DFT-r2SCAN predicts that Al₅Cu₅Pr₂ [Pmmm, No. 47] has a density of 6.00 g/cm³, an energy above competing phases of 96 meV/atom and a states at Fermi level of 0.48 per eV per atom.